{"compound": "surface reaction CFCO_ads → CF_ads + CO_ads over Ru(0001)", "method": "harmonic transition-state theory on r2SCAN+rVV10//rev-vdW-DF2", "remark": "the same calculation in rev-vdW-DF2 missed its lab check on barriers", "log10 of the forward rate constant in s⁻¹ at 200 °C": 10.3, "log10 of the forward rate constant in s⁻¹ at 300 °C": 10.8, "log10 of the forward rate constant in s⁻¹ at 400 °C": 11.2, "log10 of the backward rate constant in site⁻¹ s⁻¹ at 300 °C and unit coverages": -1.9}
{"compound": "gaseous AlMe(OH)2", "system": "name: dihydroxo(methyl)aluminium", "method": "ωB97M-V without VV10//ωB97X-D3(BJ)", "remark": "not checked against measurements", "static electronic polarizability (α_xx + α_yy + α_zz)/3 [Å³]": 6.76}
{"compound": "ZrS₂ (top)/H-MoTe₂ (bottom) bilayer with antiparallel alignment and AbA BaC stacking", "system": "stacking notation starts at the bottom, capitals mark anions, common in-plane lattice imposed on the layers", "method": "rev-vdW-DF2", "remark": "not checked against measurements; rough, as the gap is nearly or fully closed; sensitive to the choice of valence shells", "interlayer separation measured between the facing planes of atoms [Å]": 3.219}
{"compound": "water-solvated [Mg(HO₂)(OH)(H₂O)₃] complex", "system": "trigonal bipyramidal, singlet, ligand bound by 1 O, protonated at O; ligand, in any protonation state: peroxide", "method": "B3LYP-D4/C-PCM with no outer waters", "harmonic wavenumber of the highest-frequency mode [cm^-1]": 3846}
{"compound": "Sr-site co-substituted SrTiO₃ perovskite (1 Bi + 1 Na, 4-f.u. cell)", "system": "unstressed, most stable arrangement identified, Pm space group, pseudo-cubic notation with a ≤ b ≤ c", "method": "PBEsol on r2SCAN+rVV10 geometries", "remark": "not checked against measurements", "a-axis Born effective charge averaged over the O atoms [e]": -3.03, "avg. O Born effective charge (BEC, bb component) [e]": -3.06, "average c-axis Born charge of oxygen [e]": -2.77}
{"compound": "gaseous Si(SiH3)F2", "system": "name: difluoro(silyl)silicon", "method": "binary-encounter-Bethe (BEB) theory on Hartree-Fock orbitals with an ωB97M-V threshold", "remark": "not checked against measurements", "Maxwell-averaged electron ionisation rate coefficient ⟨σv⟩ at T_e = 2 eV [m³/s]": 2.6e-16, "Maxwell-averaged electron ionisation rate coefficient ⟨σv⟩ at T_e = 3 eV [m³/s]": 1.8e-15, "Maxwell-averaged electron ionisation rate coefficient ⟨σv⟩ at T_e = 5 eV [m³/s]": 1.1e-14, "Maxwell-averaged electron ionisation rate coefficient ⟨σv⟩ at T_e = 10 eV [m³/s]": 5.6e-14}
{"compound": "Ir_3 on bare β-Mo₂N-type tetragonal W₂N(001)", "system": "lowest-energy configuration found, surface reaction allowed", "method": "RPBE", "remark": "the same calculation in r2SCAN+rVV10 missed its lab check; it reacts with the surface, and a lower structure may well be missing; the surface is metastable, as it has a lower form", "E_b = [n E_adatom/slab − E_cluster/slab − (n − 1) E_slab]/n [eV]": 0.25, "excess energy per atom relative to the bulk metal [eV]": -0.28, "per-atom atomization energy of the supported cluster, to free atoms and the bare surface [eV]": 6.81}
{"compound": "sublimation Ga2(C7H17N2)2Cl2H2(s) → Ga2(C7H17N2)2Cl2H2(g) (C7H17N2 has SMILES CN(C)CC(C)(C)C[NH-])", "system": "crystalline molecular solid, P21/c symmetry, primitive-cell Z = 2", "method": "r2SCAN+rVV10//rev-vdW-DF2", "remark": "the same calculation in rev-vdW-DF2 missed its lab check on differences between like compounds", "electronic sublimation energy (no vibrational corrections) [kJ mol⁻¹]": 158.4, "ΔH_sub(298 K) estimated as ΔE_static − 2RT [kJ mol⁻¹]": 153.4}
{"compound": "AlN (wurtzite), Ca content 8.33% and Ti content 8.33% of cation sites", "system": "(0001) epitaxial film, -1% biaxial strain, alloy modeled by one Al₄₀Ca₄Ti₄N₄₈ SQS", "method": "r2SCAN+rVV10", "remark": "not checked against measurements", "cell length a [Å]": 3.148, "lattice constant c [Å]": 5.059}
{"compound": "Si2CN4", "space_group": "Aea2", "system": "interstitial As", "method": "DFT (r2SCAN)", "QTAIM charge of the As atom with the defect in the -3 charge state [e]": 0.45}
{"compound": "cubic ScAl₃", "space_group": "Pm3̄m, cubic", "system": "free-standing 0.72 nm thick (110) film, thickness 5 atomic layers, two Al-terminated surfaces, plus an ordered top-side O adlayer, areal density 4.2 at./nm²", "method": "DFT (r2SCAN)", "remark": "this method missed its lab check on elements' work functions", "electron work function W, mean of the top and bottom sides [eV]": 4.04}
{"compound": "vacuum-separated HfO₂ (010) slab containing 6 cation planes and constructed from the antipolar orthorhombic structure (space group Pbca)", "system": "clean surfaces, biaxial strain ε = +1.5%, indices of the 10.0 × 5.2 × 5.0 Å bulk cell", "method": "r2SCAN+rVV10", "remark": "not checked against measurements; the k-mesh can miss a band edge", "bulk-referenced electron affinity (average of the two surfaces) [eV]": 3.78}